Relaxed structures from a DFT study of these cases:
- (tert-butylimido)tris(dimethylamido)tantalum adsorbed on a full inhibitor layer of butanethiol (bound by BuSH → C4H9S* + ½ H2; 5.9 per nm²) on bare Mo(110)
- the reaction Ta(NtBu)(NMe2)3 → C10H26N4Ta* + H* (by C-H scission; Ta(NtBu)(NMe2)3 = (tert-butylimido)tris(dimethylamido)tantalum) at a full inhibitor layer of butanethiol (bound by BuSH → C4H9S* + ½ H2; 5.9 per nm²) on bare Mo(110)
- the reaction Ta(NtBu)(NMe2)3 → Ta(NtBu)(NMe2)2* + NMe2* (Ta(NtBu)(NMe2)3 = (tert-butylimido)tris(dimethylamido)tantalum) at a full inhibitor layer of butanethiol (bound by BuSH → C4H9S* + ½ H2; 5.9 per nm²) on bare Mo(110)
- the reaction [C4H9S]* + Ta(NtBu)(NMe2)3 → NMe2* + [C4H9S]Ta(NtBu)(NMe2)2 (Ta(NtBu)(NMe2)3 = (tert-butylimido)tris(dimethylamido)tantalum) at a full inhibitor layer of butanethiol (bound by BuSH → C4H9S* + ½ H2; 5.9 per nm²) on bare Mo(110)
- (tert-butylimido)tris(dimethylamido)tantalum adsorbed on a full inhibitor layer of butanethiol (bound by BuSH → C4H9S* + ½ H2; 5.9 per nm²), less one molecule per cell, on bare Mo(110)
- the reaction Ta(NtBu)(NMe2)3 → C10H26N4Ta* + H* (by C-H scission; Ta(NtBu)(NMe2)3 = (tert-butylimido)tris(dimethylamido)tantalum) at a full inhibitor layer of butanethiol (bound by BuSH → C4H9S* + ½ H2; 5.9 per nm²), less one molecule per cell, on bare Mo(110)
- the reaction Ta(NtBu)(NMe2)3 → Ta(NtBu)(NMe2)2* + NMe2* (Ta(NtBu)(NMe2)3 = (tert-butylimido)tris(dimethylamido)tantalum) at a full inhibitor layer of butanethiol (bound by BuSH → C4H9S* + ½ H2; 5.9 per nm²), less one molecule per cell, on bare Mo(110)
- the reaction [C4H9S]* + Ta(NtBu)(NMe2)3 → NMe2* + [C4H9S]Ta(NtBu)(NMe2)2 (Ta(NtBu)(NMe2)3 = (tert-butylimido)tris(dimethylamido)tantalum) at a full inhibitor layer of butanethiol (bound by BuSH → C4H9S* + ½ H2; 5.9 per nm²), less one molecule per cell, on bare Mo(110)

They can include metastable forms and reference structures, such as a clean host or a free molecule. Learned potentials proposed many of the starting structures, and made any amorphous part.

A slab (C46H108Mo88N4S9Ta), relaxed in r2SCAN+rVV10 with the first 44 atoms held:
256
Lattice="12.9631 0 0 -6.1003 11.8623 0 0 0 35" pbc="T T F"
Mo 6.482 0 6
Mo 9.15 0.539 6
Mo 11.819 1.078 6
Mo 1.525 1.618 6
Mo 4.194 2.157 6
Mo 6.863 2.696 6
Mo 9.532 3.235 6
Mo -0.762 3.774 6
Mo 1.906 4.314 6
Mo 4.575 4.853 6
Mo 7.244 5.392 6
Mo -3.05 5.931 6
Mo -0.381 6.47 6
Mo 2.288 7.01 6
Mo 4.957 7.549 6
Mo 7.625 8.088 6
Mo -2.669 8.627 6
Mo 0 9.166 6
Mo 2.669 9.706 6
Mo 5.338 10.245 6
Mo -4.957 10.784 6
Mo -2.288 11.323 6
Mo 0 0 8.223
Mo 2.669 0.539 8.223
Mo 5.338 1.078 8.223
Mo 8.007 1.618 8.223
Mo 10.676 2.157 8.223
Mo 0.381 2.696 8.223
Mo 3.05 3.235 8.223
Mo 5.719 3.774 8.223
Mo 8.388 4.314 8.223
Mo -1.906 4.853 8.223
Mo 0.763 5.392 8.223
Mo 3.431 5.931 8.223
Mo 6.1 6.47 8.223
Mo 8.769 7.01 8.223
Mo -1.525 7.549 8.223
Mo 1.144 8.088 8.223
Mo 3.813 8.627 8.223
Mo 6.482 9.166 8.223
Mo -3.813 9.706 8.223
Mo -1.144 10.245 8.223
Mo 1.525 10.784 8.223
Mo 4.194 11.323 8.223
Mo 11.795 1.098 10.421
Mo 1.541 1.605 10.442
Mo 6.839 2.719 10.437
Mo 1.885 4.342 10.444
Mo -3.059 5.953 10.436
Mo 7.609 8.097 10.443
Mo -2.659 8.618 10.45
Mo 2.653 9.713 10.429
Mo 5.348 10.226 10.443
Mo -2.303 11.337 10.423
Mo 0.395 11.843 10.435
Mo 9.149 0.54 10.452
Mo 4.183 2.159 10.462
Mo 9.541 3.236 10.474
Mo -0.774 3.776 10.469
Mo 4.563 4.85 10.454
Mo 7.24 5.385 10.461
Mo -0.4 6.475 10.458
Mo 2.288 6.996 10.46
Mo 4.969 7.542 10.467
Mo 0.014 9.164 10.461
Mo -4.948 10.784 10.452
Mo 6.858 11.857 12.549
Mo 5.337 1.04 12.575
Mo 7.981 1.593 12.552
Mo 0.381 2.664 12.573
Mo 3.072 3.201 12.594
Mo 8.38 4.333 12.645
Mo -1.88 4.817 12.626
Mo 6.106 6.469 12.596
Mo 8.808 6.975 12.608
Mo 1.16 8.078 12.591
Mo 3.833 8.6 12.58
Mo -3.78 9.687 12.561
Mo -1.123 10.235 12.569
Mo 4.215 11.282 12.561
Mo 5.757 3.766 12.693
Mo 0.826 5.375 12.676
Mo 3.428 5.918 12.684
Mo -1.516 7.53 12.695
Mo 6.509 9.177 12.727
Mo 1.544 10.79 12.741
Mo 2.641 0.501 12.772
Mo 10.629 2.097 12.764
S 9.184 0.621 14.378
S 3.992 1.916 14.401
S -1.023 3.415 14.403
S 0.197 9.526 14.439
S -4.88 10.964 14.395
S 5.181 8.009 14.474
S -2.832 6.672 14.618
S 7.157 3.803 14.713
S 2.2 5.242 14.704
H 7.363 6.096 15.529
H 2.341 7.505 15.602
H -2.645 8.896 15.58
H 5.127 10.02 15.753
H 0.142 11.432 15.847
H 1.034 0.887 15.922
C 7.07 5.147 15.986
C 2.097 6.531 16.034
C -2.9 7.919 15.998
C 9.014 1.158 16.148
H 8.906 2.241 16.061
H 4.03 3.581 16.054
H -1.164 4.988 16.14
C 5.058 8.975 16.069
C 0.078 10.369 16.097
C -5.055 11.672 16.109
C 3.939 2.498 16.166
C -1.141 3.898 16.191
H 6.022 5.218 16.298
H -3.946 7.941 16.318
H 1.052 6.55 16.36
H 4.044 8.789 16.432
H -0.936 10.162 16.449
H 6.915 11.37 16.45
H 8.056 0.755 16.482
H 2.926 2.283 16.518
H 10.845 3.554 16.535
H 11.103 1.068 16.62
H 5.987 2.067 16.618
H 0.947 3.63 16.594
H -2.99 11.487 16.65
H 7.097 8.788 16.688
H 2.121 10.11 16.686
H 9.011 4.738 16.773
H 4.064 6.216 16.831
H -0.942 7.537 16.78
C 10.148 0.772 17.07
C 5.006 1.956 17.094
C -0.013 3.421 17.081
C 7.978 4.76 17.141
C -1.982 7.495 17.127
C 6.098 8.603 17.1
C 1.121 9.941 17.104
C -3.973 11.274 17.088
H -0.069 2.337 17.225
C 3.024 6.136 17.173
H 4.082 11.546 17.194
H 4.856 0.887 17.278
H 6.043 7.53 17.308
H 1.038 8.866 17.286
H -4.01 10.195 17.262
H 2.864 5.078 17.412
H -2.181 6.447 17.38
H 7.739 3.738 17.46
H 8.143 6.707 18.038
H -1.993 9.393 18.145
H 2.026 1.242 18.201
H 5.143 3.792 18.198
H 2.984 8.02 18.21
H 5.936 10.46 18.169
H 1.024 11.779 18.211
H 9.927 2.534 18.284
H 0.015 5.214 18.26
C 7.89 5.688 18.345
C 1.962 0.168 18.406
C 9.971 1.449 18.431
C 4.978 2.729 18.415
C -0.078 4.135 18.433
C 2.823 6.963 18.436
C -2.151 8.337 18.383
C 5.919 9.39 18.397
C 0.972 10.706 18.419
H 6.851 5.724 18.698
H -3.188 8.255 18.724
H 8.999 1.163 18.848
H 3.973 2.662 18.85
H 1.775 6.879 18.752
H 4.924 9.183 18.809
H -0.03 10.53 18.826
H -5.151 11.859 18.79
H -1.071 3.984 18.875
H 12.051 1.37 19.031
H 7.013 2.288 19.026
H 1.988 3.795 18.992
H 7.979 9.259 19.036
H 3.029 10.437 19.044
H -2.101 11.765 19.114
H 9.842 5.209 19.153
H -0.171 8.039 19.213
H 4.785 6.679 19.316
C 11.068 1.11 19.428
C 6.001 2.255 19.438
C 0.989 3.681 19.419
C 6.982 9.08 19.441
C 8.802 5.254 19.485
C -1.217 7.926 19.508
C 2.022 10.339 19.459
C -3.124 11.661 19.481
C 3.733 6.545 19.583
H 11.075 0.043 19.656
H 0.863 2.63 19.689
H 5.807 1.228 19.756
H 8.529 4.26 19.849
H 3.59 5.49 19.835
H -1.37 6.88 19.789
H 6.938 8.035 19.757
H 1.904 9.309 19.808
H -3.251 10.63 19.818
H 5.987 2.886 20.331
H 0.952 4.267 20.341
H 8.753 5.947 20.329
H 6.869 9.706 20.329
H 1.964 10.985 20.337
H 2.873 0.447 20.355
H 10.934 1.65 20.369
H -1.378 8.538 20.398
H 3.536 7.135 20.483
H 1.154 6.525 21.081
H 4.655 10.341 21.108
H -0.154 10.584 21.314
H 5.391 8.072 21.652
H 0.37 7.965 21.752
H 7.657 0.491 21.977
C 0.78 6.99 22.006
H -1.403 11.548 22.124
C 4.587 10.533 22.188
C -0.658 10.761 22.266
H -0.037 6.356 22.383
H 3.837 11.305 22.35
H 2.867 5.35 22.515
H 5.564 10.919 22.514
H -1.175 9.844 22.558
C 5.225 8.285 22.716
H 6.426 1.417 22.847
C 7.152 0.605 22.939
N 4.232 9.327 22.901
N 1.833 7.138 22.984
H 4.911 7.346 23.184
H 6.193 8.567 23.156
C 0.358 11.16 23.344
C 2.397 5.86 23.369
N 1.338 10.122 23.492
H 7.896 0.883 23.688
H 1.626 5.189 23.775
Ta 2.523 8.829 23.792
H 3.158 5.979 24.147
H 4.969 0.291 24.583
C -0.374 11.37 24.675
H -0.867 10.446 24.983
H 4.693 7.733 25.454
H 0.335 11.66 25.453
N 2.784 8.579 25.758
C 4.011 7.998 26.267
H 0.981 9.403 26.431
H 3.814 7.087 26.85
C 1.898 8.976 26.832
H 4.546 8.701 26.921
H 1.63 8.115 27.462
H 2.37 9.724 27.485

A slab (C46H108Mo88N4S9Ta), relaxed in r2SCAN+rVV10 with the first 44 atoms held:
256
Lattice="12.9631 0 0 -6.1003 11.8623 0 0 0 35" pbc="T T F"
Mo 6.482 0 6
Mo 9.15 0.539 6
Mo 11.819 1.078 6
Mo 1.525 1.618 6
Mo 4.194 2.157 6
Mo 6.863 2.696 6
Mo 9.532 3.235 6
Mo -0.762 3.774 6
Mo 1.906 4.314 6
Mo 4.575 4.853 6
Mo 7.244 5.392 6
Mo -3.05 5.931 6
Mo -0.381 6.47 6
Mo 2.288 7.01 6
Mo 4.957 7.549 6
Mo 7.625 8.088 6
Mo -2.669 8.627 6
Mo 0 9.166 6
Mo 2.669 9.706 6
Mo 5.338 10.245 6
Mo -4.957 10.784 6
Mo -2.288 11.323 6
Mo 0 0 8.223
Mo 2.669 0.539 8.223
Mo 5.338 1.078 8.223
Mo 8.007 1.618 8.223
Mo 10.676 2.157 8.223
Mo 0.381 2.696 8.223
Mo 3.05 3.235 8.223
Mo 5.719 3.774 8.223
Mo 8.388 4.314 8.223
Mo -1.906 4.853 8.223
Mo 0.763 5.392 8.223
Mo 3.431 5.931 8.223
Mo 6.1 6.47 8.223
Mo 8.769 7.01 8.223
Mo -1.525 7.549 8.223
Mo 1.144 8.088 8.223
Mo 3.813 8.627 8.223
Mo 6.482 9.166 8.223
Mo -3.813 9.706 8.223
Mo -1.144 10.245 8.223
Mo 1.525 10.784 8.223
Mo 4.194 11.323 8.223
Mo 9.14 0.541 10.445
Mo 11.795 1.099 10.422
Mo 6.836 2.722 10.428
Mo 1.883 4.327 10.443
Mo 7.243 5.378 10.446
Mo 9.902 5.938 10.444
Mo 2.294 7.004 10.438
Mo 7.616 8.092 10.45
Mo -2.649 8.618 10.434
Mo 2.651 9.711 10.432
Mo 5.352 10.221 10.434
Mo -4.951 10.788 10.441
Mo -2.3 11.335 10.433
Mo 0.393 11.842 10.437
Mo 1.558 1.618 10.475
Mo 4.187 2.155 10.465
Mo 9.55 3.244 10.502
Mo -0.765 3.757 10.459
Mo 4.539 4.851 10.472
Mo -0.41 6.469 10.474
Mo 4.972 7.551 10.461
Mo 0.015 9.176 10.462
Mo 12.937 0.003 12.543
Mo 4.216 11.273 12.549
Mo 5.324 1.064 12.573
Mo 7.956 1.603 12.552
Mo 0.336 2.668 12.589
Mo 0.795 5.417 12.608
Mo 3.433 5.926 12.614
Mo 6.106 6.476 12.606
Mo 8.773 6.982 12.584
Mo -1.517 7.537 12.629
Mo 1.17 8.093 12.612
Mo 3.832 8.604 12.593
Mo -3.763 9.683 12.555
Mo -1.135 10.242 12.587
Mo 5.772 3.795 12.67
Mo 8.359 4.323 12.66
Mo 6.53 9.193 12.734
Mo 2.592 0.486 12.759
Mo 10.595 2.079 12.752
Mo 3.064 3.244 12.757
Mo -1.877 4.825 12.77
Mo 1.54 10.805 12.752
S 9.111 0.512 14.342
S -4.949 10.819 14.339
S 3.933 1.732 14.412
S -1.06 3.274 14.448
S 5.254 7.962 14.426
S 0.245 9.484 14.413
S 2.203 4.838 14.524
S -2.781 6.38 14.484
S 7.136 3.645 14.701
H 2.906 6.882 15.553
H 4.138 5.624 15.727
H 7.515 5.823 15.742
H -2.07 8.315 15.694
C 3.072 5.838 15.831
H -0.879 7.006 15.822
C -1.945 7.249 15.901
H 5.236 9.771 15.946
H 1.138 0.526 16.097
C 9.038 0.978 16.133
H 9.014 2.069 16.104
H 4.187 3.321 16.149
C 7.067 4.886 16.081
C 5.213 8.694 16.132
H 2.521 9.715 16.13
C -4.978 11.295 16.132
C 3.964 2.253 16.191
C -1.08 3.765 16.242
H -0.828 4.827 16.222
C 0.419 9.956 16.213
H 0.386 11.048 16.208
H 6.01 5.063 16.302
H -2.886 10.959 16.44
H 8.068 0.631 16.496
H 11.13 0.675 16.471
H 5.977 1.649 16.526
H 4.228 8.435 16.525
H 7.013 10.977 16.516
H 2.948 2.12 16.571
H 10.848 3.655 16.573
H 7.284 8.452 16.648
H 0.897 3.094 16.675
H -0.474 9.577 16.715
H 1.677 8.325 16.789
C 1.706 9.422 16.802
H 4.789 0.449 17.021
C 10.18 0.456 16.973
C 5.002 1.521 17.011
H 8.847 4.19 17.04
H -3.905 9.66 17.038
C -3.832 10.751 16.956
H -0.346 1.947 17.146
C -0.101 3.012 17.119
C 6.298 8.25 17.085
H 4.019 11.231 17.062
C 2.565 5.529 17.222
H 6.24 7.169 17.234
C 7.783 4.291 17.282
H 1.514 5.833 17.305
C -2.52 6.873 17.25
H -3.547 7.246 17.322
H 7.416 3.272 17.447
H 2.588 4.447 17.392
H -2.577 5.785 17.356
H 4.454 6.006 18.128
H 2.369 0.617 18.212
H -0.631 7.116 18.232
H 3.278 7.3 18.227
C 1.999 9.918 18.22
H 6.18 10.051 18.242
H 1.935 11.011 18.233
H 10.332 2.172 18.254
C 3.392 6.214 18.306
H -1.641 8.542 18.257
C -3.837 11.398 18.34
C 10.145 1.098 18.359
C 5.054 2.05 18.443
H 5.221 3.135 18.421
H 8.027 6.096 18.419
C -1.666 7.454 18.368
C 6.14 8.973 18.422
C -0.08 3.575 18.543
H 0.123 4.65 18.496
H 3.039 9.675 18.467
C 7.636 5.088 18.571
H 9.134 1.015 18.77
H 7.12 1.554 18.835
H 6.571 5.209 18.808
H 5.137 8.774 18.818
H -1.775 10.925 18.784
H -4.818 11.247 18.805
H 12.138 0.459 18.926
H 4.078 1.904 18.919
H 1.941 2.923 18.963
H -1.075 3.477 18.993
H 8.187 8.681 19.057
H 0.044 9.597 19.125
H 5.989 0.299 19.328
C 11.128 0.483 19.343
C 6.137 1.38 19.277
C 1.092 9.352 19.304
C -2.751 10.885 19.272
C 0.955 2.9 19.435
H 1.171 8.262 19.355
H 9.409 4.271 19.506
C 7.178 8.594 19.467
H 0.703 1.855 19.619
H -2.931 9.85 19.567
H 4.745 11.317 19.58
C 8.353 4.431 19.742
C 3.007 5.747 19.699
H 3.199 4.678 19.818
C -2.14 7.091 19.767
H 7.046 7.564 19.805
H 1.942 5.907 19.887
H -2.082 6.014 19.931
H -3.178 7.39 19.927
H 7.918 3.458 19.976
H -2.689 11.484 20.184
H 11.166 1.047 20.279
H 6.157 1.763 20.299
H 7.117 9.244 20.344
H 1.362 9.754 20.283
H 1.048 3.405 20.4
H 3.564 6.268 20.478
H -1.529 7.579 20.53
H 8.305 5.047 20.644
H 5.448 4.362 20.788
H 3.353 8.482 20.951
H 3.752 2.625 21.098
H -0.178 5.314 21.186
H 5.011 8.093 21.437
H 4.416 9.757 21.574
C 4.138 8.704 21.676
H 0.713 6.735 21.765
C 5.485 4.486 21.882
H 5.746 5.522 22.099
C 0.184 5.837 22.084
C 3.831 2.783 22.184
H 6.295 3.841 22.253
H -0.003 3.185 22.526
N 4.22 4.146 22.493
H 4.558 2.055 22.575
H 2.854 2.539 22.612
H -0.703 6.142 22.659
H 1.6 8.969 22.707
N 1.055 4.99 22.868
C 3.654 8.406 23.101
N 3.338 7.013 23.228
H 2.605 10.306 23.297
C 0.355 3.815 23.353
C 2.4 9.237 23.399
Ta 2.929 5.302 23.486
H 5.657 8.172 23.895
H 1.003 3.197 23.983
H -0.517 4.092 23.963
H 5.023 9.825 24.025
C 4.764 8.765 24.097
H 2.05 9.043 24.415
H 3.279 2.856 25.035
H 4.439 8.556 25.118
N 3.051 4.914 25.439
C 3.238 3.547 25.883
H 2.903 6.86 26.188
H 4.18 3.431 26.437
H 2.421 3.22 26.542
C 3.051 5.843 26.548
H 4 5.806 27.102
H 2.247 5.61 27.261

A slab (C42H99Mo88N4S8Ta), relaxed in r2SCAN+rVV10 with the first 44 atoms held:
242
Lattice="12.9631 0 0 -6.1003 11.8623 0 0 0 32.5" pbc="T T F"
Mo 6.482 0 6
Mo 9.15 0.539 6
Mo 11.819 1.078 6
Mo 1.525 1.618 6
Mo 4.194 2.157 6
Mo 6.863 2.696 6
Mo 9.532 3.235 6
Mo -0.762 3.774 6
Mo 1.906 4.314 6
Mo 4.575 4.853 6
Mo 7.244 5.392 6
Mo -3.05 5.931 6
Mo -0.381 6.47 6
Mo 2.288 7.01 6
Mo 4.957 7.549 6
Mo 7.625 8.088 6
Mo -2.669 8.627 6
Mo 0 9.166 6
Mo 2.669 9.706 6
Mo 5.338 10.245 6
Mo -4.957 10.784 6
Mo -2.288 11.323 6
Mo 0 0 8.223
Mo 2.669 0.539 8.223
Mo 5.338 1.078 8.223
Mo 8.007 1.618 8.223
Mo 10.676 2.157 8.223
Mo 0.381 2.696 8.223
Mo 3.05 3.235 8.223
Mo 5.719 3.774 8.223
Mo 8.388 4.314 8.223
Mo -1.906 4.853 8.223
Mo 0.763 5.392 8.223
Mo 3.431 5.931 8.223
Mo 6.1 6.47 8.223
Mo 8.769 7.01 8.223
Mo -1.525 7.549 8.223
Mo 1.144 8.088 8.223
Mo 3.813 8.627 8.223
Mo 6.482 9.166 8.223
Mo -3.813 9.706 8.223
Mo -1.144 10.245 8.223
Mo 1.525 10.784 8.223
Mo 4.194 11.323 8.223
Mo 9.146 0.542 10.447
Mo 11.791 1.096 10.423
Mo 1.534 1.596 10.446
Mo 6.836 2.724 10.443
Mo 1.882 4.337 10.434
Mo 7.253 5.378 10.442
Mo -3.057 5.947 10.445
Mo 7.608 8.089 10.45
Mo 2.659 9.726 10.44
Mo 5.362 10.222 10.426
Mo -2.307 11.34 10.423
Mo 0.394 11.846 10.436
Mo 4.183 2.161 10.461
Mo 9.542 3.232 10.463
Mo -0.774 3.772 10.464
Mo 4.552 4.857 10.465
Mo -0.382 6.47 10.479
Mo 2.298 7.003 10.455
Mo 4.966 7.544 10.462
Mo -2.658 8.616 10.46
Mo 0.013 9.164 10.463
Mo -4.948 10.781 10.459
Mo 7.989 1.605 12.542
Mo 5.325 1.051 12.572
Mo 0.37 2.652 12.572
Mo 3.077 3.252 12.598
Mo -1.927 4.794 12.599
Mo 6.135 6.487 12.593
Mo 8.786 6.977 12.646
Mo 1.139 8.061 12.617
Mo 3.848 8.649 12.572
Mo -3.795 9.7 12.569
Mo -1.13 10.244 12.571
Mo 4.236 11.271 12.577
Mo 6.848 11.86 12.576
Mo 10.652 2.113 12.689
Mo 5.77 3.752 12.716
Mo 8.401 4.327 12.654
Mo 0.816 5.418 12.658
Mo 3.4 5.887 12.678
Mo -1.538 7.56 12.714
Mo 6.515 9.169 12.685
Mo 1.535 10.796 12.745
Mo 2.65 0.516 12.787
S 9.148 0.519 14.332
S 3.988 1.962 14.384
S -0.392 4.088 14.353
S 4.636 7.25 14.353
S 0.19 9.487 14.411
S -4.874 11.013 14.425
S 7.243 3.694 14.718
S -2.847 6.754 14.67
H 7.368 5.98 15.565
H -2.711 8.981 15.643
H 0.299 11.282 15.94
H 0.84 0.899 15.982
C 7.174 5.007 16.025
C -2.977 8 16.044
H 4.06 3.573 16.105
C 0.148 10.214 16.116
C -5.169 11.683 16.148
C 9.173 0.653 16.175
C 3.942 2.487 16.17
C -0.261 4.285 16.181
H 1.862 4.615 16.224
H 0.91 6.086 16.243
C 4.375 7.262 16.181
H 11.249 1.183 16.285
H 3.318 7.504 16.317
H -4.031 8.023 16.339
H 8.192 1.057 16.444
H 10.147 2.554 16.362
H 6.151 4.996 16.411
H 6.818 11.289 16.446
H 5.978 1.936 16.485
H 2.932 2.27 16.528
H -1.193 4.773 16.48
H 4.549 6.243 16.533
H 6.322 8.11 16.492
H 5.011 9.276 16.541
H -0.875 10.068 16.471
H 3.16 11.491 16.542
H -0.253 3.267 16.575
C 0.954 5.064 16.641
H 2.163 9.686 16.623
C 10.293 1.523 16.702
H 9.183 4.794 16.734
H -3.108 11.575 16.726
H -1.038 7.564 16.844
C 5.296 8.262 16.853
C 5.027 1.874 17.029
C 8.165 4.677 17.128
C 1.166 9.653 17.081
H 4.828 0.811 17.202
C -2.08 7.564 17.189
C -4.091 11.344 17.154
H 0.958 8.596 17.283
H -4.1 10.269 17.349
H 8.058 3.62 17.402
H -2.311 6.523 17.445
H 5.367 3.67 18.142
H 8.096 6.592 18.117
H 1.26 11.517 18.132
C 10.325 1.453 18.229
C 1.008 5.074 18.168
H -2.006 9.467 18.194
H 1.871 1.324 18.262
C 5.162 2.615 18.358
H 3.141 5.375 18.431
C 7.979 5.533 18.376
H 2.203 6.867 18.419
C 5.265 8.145 18.374
C -2.215 8.421 18.442
C 1.149 10.458 18.378
C 1.815 0.247 18.464
H 10.465 0.408 18.531
H -0.567 2.008 18.54
H 1.02 4.038 18.53
H 0.077 5.513 18.548
H 9.344 1.748 18.62
H -1.689 3.367 18.599
H 7.199 1.969 18.664
H 6.949 5.419 18.734
C 2.196 5.824 18.75
H 5.6 7.143 18.662
H 4.234 8.231 18.727
H 7.176 9.109 18.724
H 0.802 0.062 18.841
H -3.257 8.397 18.783
H 5.796 10.204 18.795
H 0.164 10.358 18.849
C 11.4 2.316 18.867
H 4.205 2.597 18.897
H 3.226 10.197 18.92
C 6.135 9.195 19.05
C 6.272 2.053 19.235
H 9.98 5.264 19.175
H -2.247 11.859 19.172
H -0.253 7.965 19.252
C 2.235 10.051 19.357
C 8.941 5.16 19.497
C -3.27 11.734 19.537
H 6.024 1.055 19.605
C -1.299 7.973 19.572
H 2.145 8.997 19.631
H 8.798 4.119 19.802
H 2.174 5.816 19.844
H -3.388 10.692 19.841
H -1.546 6.962 19.905
H 11.37 2.245 19.956
H 6.471 2.691 20.097
H 6.114 9.102 20.139
H 4.991 4.623 20.274
H 2.188 10.636 20.277
H 2.716 0.495 20.426
H 8.8 5.792 20.378
H -1.374 8.634 20.439
H 0.908 2.717 20.509
H -0.489 4.75 20.636
H 4.646 6.062 21.246
C 4.984 5.027 21.296
H 4.528 2.314 21.414
H 3.53 8.201 21.35
H 0.973 8.07 21.468
C 0.949 2.741 21.608
C -0.369 4.744 21.729
H 6.023 5.018 21.66
H 1.89 2.266 21.903
H 0.129 2.111 21.985
N 0.864 4.096 22.118
H -1.243 4.223 22.147
H -0.381 5.775 22.082
N 4.117 4.259 22.164
C 4.578 2.896 22.345
C 3.546 8.552 22.384
H 0.986 9.563 22.426
H 3.546 9.645 22.376
C 1.036 8.472 22.48
H 5.619 2.871 22.699
H 4.47 8.205 22.852
H 0.173 8.113 23.045
H 3.977 2.374 23.096
Ta 2.447 4.801 23.108
N 2.376 6.575 23.141
C 2.334 8.007 23.15
H 1.848 2.213 24.312
C 2.376 8.513 24.597
H 2.316 9.603 24.629
N 2.45 4.12 24.986
H 3.307 8.204 25.078
C 2.077 2.743 25.242
H 1.541 8.099 25.165
H 2.882 2.191 25.75
H 1.181 2.681 25.875
H 2.958 5.877 26.001
C 2.707 4.84 26.216
H 3.541 4.389 26.773
H 1.828 4.827 26.877
